Computed values

Within r2SCAN, Hf2Zn3 (001) (Cmcm, orthorhombic) (6.3 Å thick) is found to have a workfunction of 4.36 eV.

Ta2RuFe3 (10-10) (P63/mmc, hexagonal) (12.4 Å thick) was studied in PBEsol (remark: doubtful), where its workfunction equals 4.40 eV.

HfRuPdGa (100) (I-4m2, tetragonal) (10.5 Å thick) was studied in PBEsol, where its workfunction equals 4.27 eV.

NiSbO2 (010) (C2221, orthorhombic) (8.4 Å thick) was studied in HSE06 (remark: doubtful), where its workfunction equals 4.37 eV.

Within HSE06, Hf2CuZn6 (0001) (P-3m1, trigonal) (11.1 Å thick) is found to have a workfunction of 4.43 eV.

Within HSE06, the (100) surface of Ta2NbGa2 (P4/mbm) (6.8 Å film) is found to have a workfunction of 4.27 eV.

Within PBEsol, EuNiGe3 (100) (I4mm, tetragonal) (4.3 Å thick) is found to have a workfunction of 4.22 eV.

Within r2SCAN, the (001) surface of ZrCuSi (Pnma) (3.6 Å film) is found to have a workfunction of 3.39 eV.

Within HSE06, a (0001) slab of Mn2Ga2Si (around 10 Å in thickness, indices relative to the ordered structure's axes, outermost Ga exchanged for Pb) (remark: doubtful) is found to have a workfunction of 3.85 eV.

Within PBEsol, a (110) slab of Ru2Rh2NiAl5 (approximately 8 Å thick, with Pt on the outermost Ru sites) is found to have a workfunction of 4.97 eV.

Within HSE06, ScRu3Sn2 (10-10) (P-3m1, trigonal) (3.9 Å thick) is found to have a workfunction of 3.14 eV.

IrIn3 (100) (Pnma, orthorhombic) (7.5 Å thick) was studied in r2SCAN, where its workfunction equals 4.14 eV.

The (100) surface of Pt8Ag (I4/mmm) (20.2 Å film) was studied in PBEsol, where its workfunction equals 5.60 eV.

Mg4AuZn3 (10-10) (R-3m, rhombohedral) (6.6 Å thick) was studied in HSE03, where its workfunction equals 3.94 eV.

Within rVV10, a two-dimensional (2D) nanosheet of ordered Hf0.5Zr0.5VSe4 (C2/m, monoclinic) (1 monolayer) is found to have a workfunction of 5.58 eV.

Within r2SCAN, a two-dimensional (2D) nanosheet of PdNb2S2Se4 (C2/m, monoclinic) (2-layer-thick film) is found to have a workfunction of 5.44 eV.

The (11-20) surface of FeCoPt (P-6m2) (6.1 Å film) was studied in r2SCAN, where its workfunction equals 4.89 eV.

Within PBEsol, tetragonal CrB (100) (5.8 Å thick) is found to have a workfunction of 4.60 eV. When CrB (Cmcm) is measured, the work function is 3.03 eV (298 K).

Ta3W2Ru (110) (P4/mmm, tetragonal) (4.5 Å thick) was studied in HSEsol, where its workfunction equals 4.64 eV.

FeCo3Ni3 (0001) (P63/m, hexagonal) (10.0 Å thick) was studied in HSE06 (remark: doubtful), where its workfunction equals 4.43 eV.

Within r2SCAN, a (10-10) slab of Hf3RhCo2Al3 (around 12 Å in thickness, indices relative to the ordered structure's axes) is found to have a workfunction of 4.08 eV.

The (0001) surface of Mg4Zn3 (P63/m) (9.2 Å film) was studied in HSE06, where its workfunction equals 3.86 eV.

Within v2-sregTM, InAlBSb3 (010) (Imm2, orthorhombic) (8.3 Å thick) is found to have a workfunction of 4.39 eV.

A (100) slab of NbPt (approximately 9 Å thick, with V on the outermost Nb sites) was studied in PBEsol+SOC, where its workfunction equals 4.74 eV.

Within HSEsol, HfNb2IrO8 (100) (Cmmm, orthorhombic) (10.2 Å thick) is found to have a workfunction of 5.92 eV.

A (100) slab of WRh2Cu (approximately 8 Å in thickness, {110}-oriented with respect to the parent tetragonal axes) was studied in HSE06, where its workfunction equals 4.79 eV.

Within optPBE-vdW, the (110) surface of Co5InAl4 (P4/mmm) (8.0 Å film) is found to have a workfunction of 4.88 eV.

ordered Ta0.5Nb0.5Ge2 (100) (C2/m, monoclinic) (8.5 Å thick) was studied in r2SCAN+SOC, where its workfunction equals 4.26 eV.

Within r2SCAN, Ba3Pd7In2 (100) (C2/m, monoclinic) (14.0 Å thick) is found to have a workfunction of 3.25 eV.

Within LDA, the (10-10) surface of Y3CoAl3Sn2 (P-62m) (12.4 Å film) is found to have a workfunction of 3.66 eV.

Within PBEsol, Sr2MnO3Cl (100) (P4/nmm, tetragonal) (3.9 Å thick) is found to have a workfunction of 3.79 eV.

Within HSE06, MgScPt (001) (Pnma, orthorhombic) (4.1 Å thick) is found to have a workfunction of 2.85 eV.